Task: estimate the ωB97M-V//ωB97X-D3(BJ) result for the gas-phase dissociative ionization e⁻ + BHEt2 → BEt2⁺ + H + 2 e⁻ (remark: not checked against measurements).
Answer: thermochemical threshold energy at 0 K 10.19 eV

Task: estimate the PBE0-D3(BJ)//ωB97X-D3(BJ) result for the gas-phase ion-pair dissociation e⁻ + BiH3 → BiH2⁺ + H⁻ + e⁻ (remark: not checked against measurements).
Answer: thermochemical threshold energy at 0 K 10.09 eV

Task: estimate the B2GP-PLYP-D3(BJ)//ωB97X-D3(BJ) result for the gas-phase dissociative ionization e⁻ + NbCl4(SMe) → NbCl3(SMe) + Cl⁺ + 2 e⁻ (remark: not checked against measurements).
Answer: thermochemical threshold energy at 0 K 15.95 eV

Task: estimate the CCSD(T)//ωB97X-D3(BJ) result for gas-phase negative ion formation via e⁻ + RuOCl → RuO + Cl⁻ (remark: not checked against measurements; some of this molecule's thresholds have a large triples correction; a ground state's spin is unsure).
Answer: thermochemical threshold energy at 0 K 0.09 eV

Task: estimate the ωB97M-V//ωB97X-D3(BJ) result for the gas-phase dissociative ionization e⁻ + Mg(NH2)(OiPr) → Mg(OiPr)⁺ (rearranged) + NH2 + 2 e⁻ (remark: not checked against measurements).
Answer: thermochemical threshold energy at 0 K 10.64 eV

Q: What does CCSD(T)//ωB97X-D3(BJ) give for the gas-phase dissociative ionization e⁻ + BHMeCl → BHCl⁺ + CH3 + 2 e⁻ (remark: not checked against measurements)?
A: The thermochemical threshold energy at 0 K is 12.01 eV.

Q: What does CCSD(T)//ωB97X-D3(BJ) give for the gas-phase EI fragmentation pathway SbFCl2 + e⁻ → SbCl2 + F⁺ + 2e⁻ (remark: not checked against measurements)?
A: The thermochemical threshold energy at 0 K is 22.02 eV.

Task: estimate the B2GP-PLYP-D3(BJ)//ωB97X-D3(BJ) result for electron-impact ion-pair formation of Ag⁺ and O⁻ from gas-phase AgO (remark: not checked against measurements).
Answer: thermochemical threshold energy at 0 K 8.03 eV

Q: What does CCSD(T)//ωB97X-D3(BJ) give for the gas-phase ion-pair formation e⁻ + HNEtMe → NHEt⁺ (rearranged) + CH3⁻ + e⁻ (parent molecule: ethylmethylamine) (remark: not checked against measurements)?
A: The thermochemical threshold energy at 0 K is 8.72 eV.

Q: What does ωB97M-V//ωB97X-D3(BJ) give for the gas-phase ion-pair formation e⁻ + Co(MeCp)H → Co(MeCp)⁺ + H⁻ + e⁻ (remark: not checked against measurements)?
A: The thermochemical threshold energy at 0 K is 8.81 eV.

Q: What does r2SCAN-D4//ωB97X-D3(BJ) give for the gas-phase ion-pair dissociation e⁻ + RuO2H → Ru(O)H⁺ + O⁻ + e⁻ (remark: not checked against measurements; a ground state's spin is unsure)?
A: The thermochemical threshold energy at 0 K is 13.17 eV.

Q: What does ωB97M-V//ωB97X-D3(BJ) give for the gas-phase electron-impact dissociative ionization Ir(NO) + e⁻ → NO⁺ + Ir + 2e⁻ (remark: not checked against measurements; unsure, as CCSD(T) disagrees; includes a large, rough spin-orbit shift)?
A: The thermochemical threshold energy at 0 K is 11.53 eV.

Task: estimate the PBE0-D3(BJ)//ωB97X-D3(BJ) result for the NH2⁻ + GeCl fragmentation channel in DEA to gaseous GeCl(NH2) (remark: not checked against measurements).
Answer: thermochemical threshold energy at 0 K 3.14 eV

Q: What does B2GP-PLYP-D3(BJ)//ωB97X-D3(BJ) give for the gas-phase ion-pair formation e⁻ + Ti(SiMe3)Cl3 → Ti(SiMe3)Cl2⁺ (rearranged) + Cl⁻ + e⁻ (remark: not checked against measurements; a ground state's spin is unsure)?
A: The thermochemical threshold energy at 0 K is 7.84 eV.

Task: estimate the PBE0-D3(BJ)//ωB97X-D3(BJ) result for the gas-phase dissociative ionization e⁻ + SiFClBr → SiFCl + Br⁺ + 2 e⁻ (remark: not checked against measurements).
Answer: thermochemical threshold energy at 0 K 13.99 eV

Q: What does CCSD(T)//ωB97X-D3(BJ) give for the gas-phase dissociative ionization e⁻ + RhI(CO)3 → RhI(CO)2 + CO⁺ + 2 e⁻ (remark: not checked against measurements)?
A: The thermochemical threshold energy at 0 K is 15.42 eV.